Within r2SCAN, Cu1 Ge6 La2 [Amm2, No. 38] (r2SCAN-relaxed structure, b < a < c) is found to have a ballistic-limit conductance per cross-sectional area, current crossing the (001) plane of 0.180 ×10¹⁵ S/m², a ballistic-limit conductance per cross-sectional area, current crossing the (100) plane of 0.327 ×10¹⁵ S/m², a ballistic-limit conductance per cross-sectional area, current crossing the (010) plane of 0.358 ×10¹⁵ S/m², a ballistic-limit conductance per cross-sectional area, current crossing the (110) plane of 0.323 ×10¹⁵ S/m², a ballistic-limit conductance per cross-sectional area, current crossing the (101) plane of 0.324 ×10¹⁵ S/m² and a ballistic-limit conductance per cross-sectional area, current crossing the (011) plane of 0.355 ×10¹⁵ S/m². KHgAs [P63/mmc] (r2SCAN structure) was studied in HSE06 (remark: without dispersion, so weakly bound layers or chains may lie too far apart; its Fermi surface is small, so slight doping could change this greatly; it has a gap, or nearly one, in some functional, so may be no metal), where its ballistic-limit conductance per cross-sectional area, current crossing the (0001) plane equals 0.00273 ×10¹⁵ S/m², its ballistic-limit conductance per cross-sectional area, current crossing the (10-10) plane equals 0.0173 ×10¹⁵ S/m², its ballistic-limit conductance per cross-sectional area, current crossing the (11-20) plane equals 0.0173 ×10¹⁵ S/m² and its ballistic-limit conductance per cross-sectional area, current crossing the (10-11) plane equals 0.0161 ×10¹⁵ S/m². Within r2SCAN, A15 Nb3Ir (r²SCAN geometry) is found to have a ballistic-limit conductance per cross-sectional area, current crossing the (001) plane of 0.520 ×10¹⁵ S/m², a ballistic-limit conductance per cross-sectional area, current crossing the (110) plane of 0.532 ×10¹⁵ S/m² and a ballistic-limit conductance per cross-sectional area, current crossing the (111) plane of 0.553 ×10¹⁵ S/m². Li1 S6 Ti3 [P-3m1, No. 164] (r²SCAN geometry) was studied in HSE06 (remark: without dispersion, so weakly bound layers or chains may lie too far apart), where its ballistic-limit conductance per cross-sectional area, current crossing the (0001) plane equals 0.0269 ×10¹⁵ S/m², its ballistic-limit conductance per cross-sectional area, current crossing the (10-10) plane equals 0.301 ×10¹⁵ S/m², its ballistic-limit conductance per cross-sectional area, current crossing the (11-20) plane equals 0.302 ×10¹⁵ S/m² and its ballistic-limit conductance per cross-sectional area, current crossing the (10-11) plane equals 0.297 ×10¹⁵ S/m². Ga1 Pd2 [Pnma, No. 62] (r2SCAN-relaxed structure, b < a < c) was studied in HSE06, where its ballistic-limit conductance per cross-sectional area, current crossing the (001) plane equals 0.631 ×10¹⁵ S/m², its ballistic-limit conductance per cross-sectional area, current crossing the (100) plane equals 0.419 ×10¹⁵ S/m², its ballistic-limit conductance per cross-sectional area, current crossing the (010) plane equals 0.601 ×10¹⁵ S/m², its ballistic-limit conductance per cross-sectional area, current crossing the (110) plane equals 0.551 ×10¹⁵ S/m², its ballistic-limit conductance per cross-sectional area, current crossing the (101) plane equals 0.504 ×10¹⁵ S/m² and its ballistic-limit conductance per cross-sectional area, current crossing the (011) plane equals 0.639 ×10¹⁵ S/m². B4 C3 Ni4 Y3 [I4/mmm, No. 139] (r²SCAN geometry) was studied in PBEsol, where its ballistic-limit conductance per cross-sectional area, current crossing the (001) plane equals 0.308 ×10¹⁵ S/m², its ballistic-limit conductance per cross-sectional area, current crossing the (100) plane equals 0.396 ×10¹⁵ S/m², its ballistic-limit conductance per cross-sectional area, current crossing the (110) plane equals 0.423 ×10¹⁵ S/m², its ballistic-limit conductance per cross-sectional area, current crossing the (101) plane equals 0.395 ×10¹⁵ S/m² and its ballistic-limit conductance per cross-sectional area, current crossing the (111) plane equals 0.422 ×10¹⁵ S/m². hcp Re [P63/mmc, No. 194] was studied in LAK (remark: not checked against measurements; the lattice has imaginary phonons at 295 K in one or more functionals), where its ballistic-limit conductance per cross-sectional area, current crossing the (0001) plane equals 1.46 ×10¹⁵ S/m², its ballistic-limit conductance per cross-sectional area, current crossing the (10-10) plane equals 1.02 ×10¹⁵ S/m², its ballistic-limit conductance per cross-sectional area, current crossing the (11-20) plane equals 1.02 ×10¹⁵ S/m², its ballistic-limit conductance per cross-sectional area, current crossing the (10-11) plane equals 1.13 ×10¹⁵ S/m² and its average Sharvin conductance per unit area over all plane orientations equals 1.17 ×10¹⁵ S/m². Within LAK, Cu1 Lu1 Sn1 [P63mc, No. 186] (r²SCAN geometry) is found to have a ballistic-limit conductance per cross-sectional area, current crossing the (0001) plane of 0.0857 ×10¹⁵ S/m², a ballistic-limit conductance per cross-sectional area, current crossing the (10-10) plane of 0.145 ×10¹⁵ S/m², a ballistic-limit conductance per cross-sectional area, current crossing the (11-20) plane of 0.149 ×10¹⁵ S/m² and a ballistic-limit conductance per cross-sectional area, current crossing the (10-11) plane of 0.136 ×10¹⁵ S/m². Al2 I1 La2 [P63/mmc, No. 194] (r²SCAN geometry) was studied in HSE06 (remark: without dispersion, so weakly bound layers or chains may lie too far apart), where its ballistic-limit conductance per cross-sectional area, current crossing the (0001) plane equals 0.0919 ×10¹⁵ S/m², its ballistic-limit conductance per cross-sectional area, current crossing the (10-10) plane equals 0.294 ×10¹⁵ S/m², its ballistic-limit conductance per cross-sectional area, current crossing the (11-20) plane equals 0.300 ×10¹⁵ S/m² and its ballistic-limit conductance per cross-sectional area, current crossing the (10-11) plane equals 0.289 ×10¹⁵ S/m². Within LAK, YRu2P2 [I4/mmm] (r2SCAN structure) is found to have a ballistic-limit conductance per cross-sectional area, current crossing the (001) plane of 0.565 ×10¹⁵ S/m², a ballistic-limit conductance per cross-sectional area, current crossing the (100) plane of 0.409 ×10¹⁵ S/m², a ballistic-limit conductance per cross-sectional area, current crossing the (110) plane of 0.391 ×10¹⁵ S/m², a ballistic-limit conductance per cross-sectional area, current crossing the (101) plane of 0.441 ×10¹⁵ S/m² and a ballistic-limit conductance per cross-sectional area, current crossing the (111) plane of 0.418 ×10¹⁵ S/m². Within r²SCAN + SOC, Au3 Ge1 Sr1 [P4/nmm, No. 129] (r²SCAN geometry) is found to have a ballistic-limit conductance per cross-sectional area, current crossing the (001) plane of 0.503 ×10¹⁵ S/m², a ballistic-limit conductance per cross-sectional area, current crossing the (100) plane of 0.442 ×10¹⁵ S/m², a ballistic-limit conductance per cross-sectional area, current crossing the (110) plane of 0.399 ×10¹⁵ S/m², a ballistic-limit conductance per cross-sectional area, current crossing the (101) plane of 0.521 ×10¹⁵ S/m² and a ballistic-limit conductance per cross-sectional area, current crossing the (111) plane of 0.491 ×10¹⁵ S/m². FeB-type TiSi [Pnma, No. 62] (r2SCAN-relaxed structure, b < c < a) was studied in r2SCAN, where its ballistic-limit conductance per cross-sectional area, current crossing the (111) plane equals 0.243 ×10¹⁵ S/m². Ti5Ge3 [P63/mcm] (r2SCAN structure) was studied in r2SCAN, where its ballistic-limit conductance per cross-sectional area, current crossing the (0001) plane equals 0.380 ×10¹⁵ S/m², its ballistic-limit conductance per cross-sectional area, current crossing the (10-10) plane equals 0.263 ×10¹⁵ S/m², its ballistic-limit conductance per cross-sectional area, current crossing the (11-20) plane equals 0.263 ×10¹⁵ S/m² and its ballistic-limit conductance per cross-sectional area, current crossing the (10-11) plane equals 0.355 ×10¹⁵ S/m². As1 Cu1 Hf1 Si1 [P4/nmm, No. 129] (r²SCAN geometry) was studied in PBEsol, where its ballistic-limit conductance per cross-sectional area, current crossing the (001) plane equals 0.144 ×10¹⁵ S/m², its ballistic-limit conductance per cross-sectional area, current crossing the (100) plane equals 0.322 ×10¹⁵ S/m², its ballistic-limit conductance per cross-sectional area, current crossing the (110) plane equals 0.280 ×10¹⁵ S/m², its ballistic-limit conductance per cross-sectional area, current crossing the (101) plane equals 0.307 ×10¹⁵ S/m² and its ballistic-limit conductance per cross-sectional area, current crossing the (111) plane equals 0.274 ×10¹⁵ S/m². Within r2SCAN, Bi1 Pd1 [P63/mmc, No. 194] (r²SCAN geometry) is found to have a ballistic-limit conductance per cross-sectional area, current crossing the (0001) plane of 0.699 ×10¹⁵ S/m², a ballistic-limit conductance per cross-sectional area, current crossing the (10-10) plane of 0.737 ×10¹⁵ S/m², a ballistic-limit conductance per cross-sectional area, current crossing the (11-20) plane of 0.762 ×10¹⁵ S/m² and a ballistic-limit conductance per cross-sectional area, current crossing the (10-11) plane of 0.717 ×10¹⁵ S/m². Within r2SCAN, Heusler Ni2ZrGa [Fm-3m, No. 225] (r²SCAN geometry) (remark: the lattice has imaginary phonons at 295 K in one or more functionals) is found to have a ballistic-limit conductance per cross-sectional area, current crossing the (001) plane of 0.692 ×10¹⁵ S/m², a ballistic-limit conductance per cross-sectional area, current crossing the (110) plane of 0.742 ×10¹⁵ S/m² and a ballistic-limit conductance per cross-sectional area, current crossing the (111) plane of 0.796 ×10¹⁵ S/m². Within HSE06, Cl1 Zr1 [R-3m, No. 166] (r²SCAN geometry) (remark: without dispersion, so weakly bound layers or chains may lie too far apart; the lattice has imaginary phonons at 295 K in one or more functionals) is found to have a ballistic-limit conductance per cross-sectional area, current crossing the (0001) plane of 0.00688 ×10¹⁵ S/m², a ballistic-limit conductance per cross-sectional area, current crossing the (10-10) plane of 0.0661 ×10¹⁵ S/m², a ballistic-limit conductance per cross-sectional area, current crossing the (11-20) plane of 0.0662 ×10¹⁵ S/m² and a ballistic-limit conductance per cross-sectional area, current crossing the (10-11) plane of 0.0657 ×10¹⁵ S/m². Within r²SCAN + SOC, S2 Sn1 Ta1 [P63/mmc, No. 194] (r²SCAN geometry) is found to have a ballistic-limit conductance per cross-sectional area, current crossing the (0001) plane of 0.107 ×10¹⁵ S/m², a ballistic-limit conductance per cross-sectional area, current crossing the (10-10) plane of 0.439 ×10¹⁵ S/m², a ballistic-limit conductance per cross-sectional area, current crossing the (11-20) plane of 0.425 ×10¹⁵ S/m² and a ballistic-limit conductance per cross-sectional area, current crossing the (10-11) plane of 0.438 ×10¹⁵ S/m². Al1 C2 Ta3 [P63/mmc, No. 194] was studied in TASK (remark: not checked against measurements), where its ballistic-limit conductance per cross-sectional area, current crossing the (0001) plane equals 0.0796 ×10¹⁵ S/m², its ballistic-limit conductance per cross-sectional area, current crossing the (10-10) plane equals 0.0962 ×10¹⁵ S/m², its ballistic-limit conductance per cross-sectional area, current crossing the (11-20) plane equals 0.0972 ×10¹⁵ S/m², its ballistic-limit conductance per cross-sectional area, current crossing the (10-11) plane equals 0.0960 ×10¹⁵ S/m² and its average Sharvin conductance per unit area over all plane orientations equals 0.0925 ×10¹⁵ S/m². Nb3 Te4 [P63/m, No. 176] (r²SCAN geometry) was studied in r²SCAN + SOC (remark: without dispersion, so weakly bound layers or chains may lie too far apart), where its ballistic-limit conductance per cross-sectional area, current crossing the (0001) plane equals 0.294 ×10¹⁵ S/m², its ballistic-limit conductance per cross-sectional area, current crossing the (10-10) plane equals 0.0413 ×10¹⁵ S/m², its ballistic-limit conductance per cross-sectional area, current crossing the (11-20) plane equals 0.0409 ×10¹⁵ S/m² and its ballistic-limit conductance per cross-sectional area, current crossing the (10-11) plane equals 0.274 ×10¹⁵ S/m². Within PBEsol, Ca2 Cu2 Ga1 [Immm, No. 71] (r2SCAN-relaxed structure, a < b < c) is found to have a ballistic-limit conductance per cross-sectional area, current crossing the (111) plane of 0.561 ×10¹⁵ S/m². Within HSE06, Sr1 Tl1 [Pm-3m, No. 221] (r²SCAN geometry) is found to have a ballistic-limit conductance per cross-sectional area, current crossing the (001) plane of 0.462 ×10¹⁵ S/m², a ballistic-limit conductance per cross-sectional area, current crossing the (110) plane of 0.565 ×10¹⁵ S/m² and a ballistic-limit conductance per cross-sectional area, current crossing the (111) plane of 0.618 ×10¹⁵ S/m². Within HSE06, Ca2 Ge1 Pd2 [Fdd2, No. 43] (crystal structure from r2SCAN, cell edges c, a, b in order of increasing length) is found to have a ballistic-limit conductance per cross-sectional area, current crossing the (001) plane of 0.0488 ×10¹⁵ S/m², a ballistic-limit conductance per cross-sectional area, current crossing the (100) plane of 0.0819 ×10¹⁵ S/m², a ballistic-limit conductance per cross-sectional area, current crossing the (010) plane of 0.0939 ×10¹⁵ S/m², a ballistic-limit conductance per cross-sectional area, current crossing the (110) plane of 0.0886 ×10¹⁵ S/m², a ballistic-limit conductance per cross-sectional area, current crossing the (101) plane of 0.0577 ×10¹⁵ S/m² and a ballistic-limit conductance per cross-sectional area, current crossing the (011) plane of 0.0566 ×10¹⁵ S/m². Within r²SCAN + SOC, LaAg2 [Imma] (r2SCAN structure, axes a < b < c) is found to have a ballistic-limit conductance per cross-sectional area, current crossing the (001) plane of 0.473 ×10¹⁵ S/m², a ballistic-limit conductance per cross-sectional area, current crossing the (100) plane of 0.537 ×10¹⁵ S/m², a ballistic-limit conductance per cross-sectional area, current crossing the (010) plane of 0.423 ×10¹⁵ S/m², a ballistic-limit conductance per cross-sectional area, current crossing the (110) plane of 0.522 ×10¹⁵ S/m², a ballistic-limit conductance per cross-sectional area, current crossing the (101) plane of 0.526 ×10¹⁵ S/m² and a ballistic-limit conductance per cross-sectional area, current crossing the (011) plane of 0.467 ×10¹⁵ S/m². K3Au5In [Imma] (r2SCAN structure, axes a < c < b) was studied in r2SCAN, where its ballistic-limit conductance per cross-sectional area, current crossing the (111) plane equals 0.218 ×10¹⁵ S/m². Ba3 Ge5 [Cmcm, No. 63] (r2SCAN-relaxed structure, b < a < c) was studied in r2SCAN, where its ballistic-limit conductance per cross-sectional area, current crossing the (111) plane equals 0.210 ×10¹⁵ S/m². Ge3 Y5 [P63/mcm, No. 193] (r²SCAN geometry) was studied in PBEsol, where its ballistic-limit conductance per cross-sectional area, current crossing the (0001) plane equals 0.203 ×10¹⁵ S/m², its ballistic-limit conductance per cross-sectional area, current crossing the (10-10) plane equals 0.158 ×10¹⁵ S/m², its ballistic-limit conductance per cross-sectional area, current crossing the (11-20) plane equals 0.157 ×10¹⁵ S/m² and its ballistic-limit conductance per cross-sectional area, current crossing the (10-11) plane equals 0.194 ×10¹⁵ S/m². Within HSE06, B3 Cr5 [I4/mcm, No. 140] (r²SCAN geometry) is found to have a ballistic-limit conductance per cross-sectional area, current crossing the (001) plane of 0.852 ×10¹⁵ S/m², a ballistic-limit conductance per cross-sectional area, current crossing the (100) plane of 0.757 ×10¹⁵ S/m², a ballistic-limit conductance per cross-sectional area, current crossing the (110) plane of 0.765 ×10¹⁵ S/m², a ballistic-limit conductance per cross-sectional area, current crossing the (101) plane of 0.805 ×10¹⁵ S/m² and a ballistic-limit conductance per cross-sectional area, current crossing the (111) plane of 0.788 ×10¹⁵ S/m². Within HSE06, Au1 Si3 Sr1 [I4mm, No. 107] (r²SCAN geometry) is found to have a ballistic-limit conductance per cross-sectional area, current crossing the (001) plane of 0.162 ×10¹⁵ S/m², a ballistic-limit conductance per cross-sectional area, current crossing the (100) plane of 0.472 ×10¹⁵ S/m², a ballistic-limit conductance per cross-sectional area, current crossing the (110) plane of 0.487 ×10¹⁵ S/m², a ballistic-limit conductance per cross-sectional area, current crossing the (101) plane of 0.441 ×10¹⁵ S/m² and a ballistic-limit conductance per cross-sectional area, current crossing the (111) plane of 0.469 ×10¹⁵ S/m². Within HSE06, L21 Ni2TaAl (remark: not checked against measurements; the lattice has imaginary phonons at 295 K in one or more functionals) is found to have a ballistic-limit conductance per cross-sectional area, current crossing the (001) plane of 0.530 ×10¹⁵ S/m², a ballistic-limit conductance per cross-sectional area, current crossing the (110) plane of 0.565 ×10¹⁵ S/m², a ballistic-limit conductance per cross-sectional area, current crossing the (111) plane of 0.593 ×10¹⁵ S/m² and an average Sharvin conductance per unit area over all plane orientations of 0.568 ×10¹⁵ S/m². Within HSE06, NaAuGe [Imm2] (r2SCAN structure, axes a < b < c) is found to have a ballistic-limit conductance per cross-sectional area, current crossing the (001) plane of 0.386 ×10¹⁵ S/m², a ballistic-limit conductance per cross-sectional area, current crossing the (100) plane of 0.498 ×10¹⁵ S/m², a ballistic-limit conductance per cross-sectional area, current crossing the (010) plane of 0.279 ×10¹⁵ S/m², a ballistic-limit conductance per cross-sectional area, current crossing the (110) plane of 0.442 ×10¹⁵ S/m², a ballistic-limit conductance per cross-sectional area, current crossing the (101) plane of 0.477 ×10¹⁵ S/m² and a ballistic-limit conductance per cross-sectional area, current crossing the (011) plane of 0.340 ×10¹⁵ S/m². Ca1 Cd2 Pd1 [Pnma, No. 62] (crystal structure from r2SCAN, cell edges c, a, b in order of increasing length) was studied in r²SCAN + SOC, where its ballistic-limit conductance per cross-sectional area, current crossing the (111) plane equals 0.442 ×10¹⁵ S/m².